Task: estimate the DFT-r2SCAN result for an O atom (bonded to 1 In, 1 Ga and 1 Zn at 1.85 to 2.18 Å) in a-InGaZnO (In:Ga:Zn = 1:2:1) (melt-quench model no. 8, without defects) (remark: such values missed their lab check; a learned potential made the glass).
Answer: quadrupole coupling C_Q of ¹⁷O 6.09 MHz and field-gradient asymmetry η 0.78

Q: What does HSE06 on r2SCAN geometries give for an O atom (bonded to 1 In and 2 Zn; to 1 In and 3 Zn without the defect; 3.06 Å from the defect) at an O vacancy holding one H (charge -1; as H on metal; the missing O was bonded to 4 Zn; nearest metals Zn at 1.7 Å, Zn at 1.7 Å, Zn at 1.9 Å, Zn at 2.3 Å and Zn at 3.2 Å) in a-InZnO (In:Zn = 1:2) (remark: such values missed their lab check; a learned potential made the glass; it may ionize in a larger cell; metals trap two of the electrons, and in HSE06 such forms are almost never as stable as charge +1)?
A: The quadrupole coupling C_Q of ¹⁷O is 4.02 MHz.

Task: estimate the HSE06 on r2SCAN geometries result for an O atom (bonded to 2 In and 1 Ga; to 2 In and 2 Ga without the defect; 2.83 Å from the defect) at interstitial H (charge +1; as a hydroxyl; nearest metals In at 2.5 Å, In at 2.6 Å, In at 2.8 Å, Ga at 2.9 Å and In at 3.0 Å) in a-InGaO (In:Ga = 2:1) (remark: such values missed their lab check; a learned potential made the glass; includes a lasting rearrangement of the glass).
Answer: quadrupole coupling C_Q of ¹⁷O 6.09 MHz

Task: estimate the DFT-r2SCAN result for an O atom (neighbours Ga at 1.86 Å (which has 4 O), Ga at 1.90 Å (5 O), Zn at 1.96 Å (4 O); 3.1 Å from the defect) at an O vacancy holding two H (charge 0; as two H on metals; the missing O was bonded to 4 Zn; nearest metals Zn at 1.6 Å, Zn at 1.8 Å, Zn at 2.3 Å, Zn at 2.6 Å and Zn at 3.4 Å) in amorphous Ga-Zn oxide (Ga:Zn = 1:2) (remark: such values missed their lab check; a learned potential made the glass).
Answer: quadrupole coupling C_Q of ¹⁷O 2.88 MHz and field-gradient asymmetry η 0.45

Task: estimate the LAK on r2SCAN geometries result for an O atom (bonded to 2 In, 1 Ga and 1 Zn; to 2 In and 1 Zn without the defect; 2.67 Å from the defect) at an O vacancy holding one H (charge +1; as H on metal; the missing O was bonded to 1 In and 2 Ga; nearest metals Ga at 1.6 Å, In at 2.5 Å, Ga at 2.8 Å, Ga at 2.8 Å and In at 3.2 Å) in amorphous In-Ga-Zn oxide (In:Ga:Zn = 2:3:1) (remark: such values missed their lab check; a learned potential made the glass; includes a lasting rearrangement of the glass).
Answer: quadrupole coupling C_Q of ¹⁷O -2.41 MHz

Task: estimate the HSE06 on r2SCAN geometries result for an O atom (bonded to 2 Ga and 1 Zn; 3.23 Å from the defect) at interstitial H (charge -1; as H on metal; nearest metals Ga at 1.6 Å, Ga at 2.5 Å, Zn at 2.6 Å, Ga at 2.9 Å and Ga at 3.1 Å) in a-GaZnO (Ga:Zn = 2:1) (remark: such values missed their lab check; a learned potential made the glass; usually not the lowest form at this charge).
Answer: quadrupole coupling C_Q of ¹⁷O -2.41 MHz

Q: What does DFT-r2SCAN give for an O atom (bonded to 3 Ga; 3.29 Å from the defect) at an O vacancy (charge +2; the missing O was bonded to 1 In and 2 Ga; nearest metals In at 2.3 Å, Ga at 2.5 Å, Ga at 2.9 Å, Ga at 3.1 Å and Ga at 3.3 Å) in a-InGaO (In:Ga = 1:5) (remark: such values missed their lab check; a learned potential made the glass; includes a lasting rearrangement of the glass)?
A: The quadrupole coupling C_Q of ¹⁷O is 5.41 MHz and the field-gradient asymmetry η is 0.27.

Task: estimate the HSE06 on r2SCAN geometries result for an O atom (bonded to 1 Ga and 2 Zn; 3.64 Å from the defect) at interstitial H (charge -1; as a hydroxyl; nearest metals Zn at 2.3 Å, Zn at 2.4 Å, In at 3.0 Å, Ga at 3.0 Å and In at 3.0 Å) in a-InGaZnO₄ (cooling rate 270 K/ps) (remark: such values missed their lab check; a learned potential made the glass; metals trap two of the electrons, and in HSE06 such forms are almost never as stable as charge +1).
Answer: quadrupole coupling C_Q of ¹⁷O 5.13 MHz

Task: estimate the DFT-r2SCAN result for an O atom (bonded to 2 In and 1 Ga; 2.89 Å from the defect) at an O vacancy holding one H (charge -1; as H on metal; the missing O was bonded to 2 In and 1 Ga; nearest metals Ga at 1.9 Å, In at 2.3 Å, In at 2.3 Å, In at 3.3 Å and In at 3.5 Å) in amorphous In-Ga-Zn oxide (In:Ga:Zn = 3:2:1) (remark: such values missed their lab check; a learned potential made the glass; it may ionize in a larger cell; metals trap two of the electrons, and in HSE06 such forms are almost never as stable as charge +1).
Answer: quadrupole coupling C_Q of ¹⁷O 4.95 MHz and field-gradient asymmetry η 0.70

Task: estimate the HSE06 on r2SCAN geometries result for an O atom (bonded to 3 In and 1 Zn; 3.29 Å from the defect) at an O vacancy with one H 2.8 Å away (charge -1; as H on metal; the missing O was bonded to 3 In; the metals nearest to the vacant site are In at 1.4 Å, Zn at 2.0 Å, Zn at 2.4 Å, In at 2.5 Å and Zn at 3.2 Å) in amorphous In-Zn oxide (In:Zn = 2:1) (remark: such values missed their lab check; a learned potential made the glass; the structure isn't a minimum in HSE06; it may ionize in a larger cell; metals trap two of the electrons, and in HSE06 such forms are almost never as stable as charge +1).
Answer: quadrupole coupling C_Q of ¹⁷O -2.62 MHz

Q: What does HSE06 on r2SCAN geometries give for an O atom (bonded to 4 Zn; 2.00 Å from the defect) at an O vacancy (charge +2; the missing O was bonded to 1 In and 2 Zn; nearest metals Zn at 2.0 Å, Zn at 2.1 Å, In at 2.2 Å, Zn at 3.4 Å and Zn at 3.6 Å) in amorphous In-Zn oxide (In:Zn = 1:1) (remark: such values missed their lab check; a learned potential made the glass)?
A: The quadrupole coupling C_Q of ¹⁷O is 0.81 MHz.

Q: What does HSE06 on r2SCAN geometries give for an O atom (bonded to 3 Ga and 1 Zn; 2.72 Å from the defect) at an O vacancy holding one H (charge -1; as H on metal; the missing O was bonded to 3 Ga; nearest metals Ga at 1.6 Å, Ga at 1.7 Å, Ga at 2.2 Å, Ga at 3.2 Å and Ga at 3.3 Å) in a-GaZnO (Ga:Zn = 5:1) (remark: such values missed their lab check; a learned potential made the glass; metals trap two of the electrons)?
A: The quadrupole coupling C_Q of ¹⁷O is 3.64 MHz.

Q: What does LAK on r2SCAN geometries give for an O atom (bonded to 1 In, 1 Ga and 1 Zn; 2.71 Å from the defect) at interstitial H (charge +1; as a hydroxyl; nearest metals Zn at 2.4 Å, In at 2.5 Å, Zn at 2.5 Å, In at 2.6 Å and Zn at 2.7 Å) in a-InGaZnO (In:Ga:Zn = 1:1:4) (remark: such values missed their lab check; a learned potential made the glass; includes a lasting rearrangement of the glass; the sign means little, as η is near 1)?
A: The quadrupole coupling C_Q of ¹⁷O is -2.77 MHz.

Task: estimate the HSE06 on r2SCAN geometries result for an O atom (neighbours Ga at 1.86 Å (which has 4 O), Ga at 1.87 Å (4 O), In at 2.10 Å (4 O); 2.46 Å from the defect) at interstitial H (charge -1; as H on metal; nearest metals Ga at 1.8 Å, In at 1.9 Å, Ga at 2.8 Å, Ga at 3.0 Å and Zn at 3.2 Å) in a-InGaZnO (In:Ga:Zn = 1:4:1) (remark: such values missed their lab check; a learned potential made the glass; usually not the lowest form at this charge).
Answer: quadrupole coupling C_Q of ¹⁷O 3.34 MHz and field-gradient asymmetry η 0.34

Task: estimate the HSE06 on r2SCAN geometries result for an O atom (bonded to 2 Ga and 1 Zn; 2.65 Å from the defect) at an O vacancy holding two H (charge 0; as two H on metals; the missing O was bonded to 2 Ga and 1 Zn; nearest metals Ga at 1.8 Å, Ga at 1.9 Å, Zn at 2.5 Å, Ga at 2.6 Å and Zn at 3.2 Å) in a-InGaZnO (In:Ga:Zn = 1:3:6) (remark: such values missed their lab check; a learned potential made the glass).
Answer: quadrupole coupling C_Q of ¹⁷O 5.57 MHz

Q: What does DFT-r2SCAN give for an O atom (bonded to 1 In and 2 Ga; 3.78 Å from the defect) at interstitial H (charge -1; as a hydroxyl; nearest metals Ga at 2.4 Å, In at 2.5 Å, In at 2.6 Å, Ga at 2.9 Å and In at 3.1 Å) in a-InGaZnO (In:Ga:Zn = 3:1:1) (remark: such values missed their lab check; a learned potential made the glass; it may ionize in a larger cell; metals trap two of the electrons, and in HSE06 such forms are almost never as stable as charge +1; includes a lasting rearrangement of the glass)?
A: The quadrupole coupling C_Q of ¹⁷O is 5.22 MHz and the field-gradient asymmetry η is 0.44.